First-principles data

| formula | symmetry | functional | remark | formation energy [eV per atom] | measured |
|---|---|---|---|---|---|
| Ba3SSe2 | Immm | r2SCAN meta-GGA | - | -2.40 | - |
| triclinic C2H7N3Se2 | P-1, no. 2 | vdW-DF2 | doubtful: it includes the strain energy of another functional's geometry | 0.09 | - |
| tetragonal Pb2ZrO4 | I4/mmm, no. 139 | HSE06 hybrid DFT | - | -2.03 | - |
| triclinic C7H5NO5 | P-1, no. 2 | vdW-DF-cx | doubtful: it includes the strain energy of another functional's geometry | -0.39 | - |
| cadmium germanium diphosphide chalcopyrite | - | r²SCAN-L | - | -0.15 | formation enthalpy -97.2 kJ/mol, or -0.252 eV/atom |
| tetragonal YScS | P4/nmm, no. 129 | SG4 | - | -1.19 | - |
| hexagonal YRu | P6_3/mmc, no. 194 | WC | - | -0.21 | - |
| monoclinic ordered Hf0.5Zr0.5W2MoC3 | Pm, no. 6 | PET-OMat-S (machine-learned potential) | - | -0.28 | - |
| orthorhombic PdO2F | C222_1, no. 20 | DFT (PBEsol) | - | -0.53 | - |
| rhombohedral carbon dioxide (CO2) | R-3c, no. 167 | rVV10 | - | -1.44 | - |
| triclinic C14H12N2S4 | P-1, no. 2 | r²SCAN+D3(BJ) | - | -0.01 | - |
| orthorhombic Re5In | Cmmm, no. 65 | DFT (PBEsol) | - | 0.36 | - |
| tetragonal YSc2InAs | P4/mmm, no. 123 | DFT (PBEsol) | - | -0.57 | - |
| ZrTi2SnS8 | P3m1 | r2SCAN meta-GGA | doubtful: it includes the strain energy of another functional's geometry | -1.32 | - |
| SrPdIn | Pnma | SevenNet-l3i5 (machine-learned potential) | - | -0.66 | - |
| hexagonal Ga2AlN2P | P6_3mc, no. 186 | r²SCAN+rVV10 | - | -0.54 | - |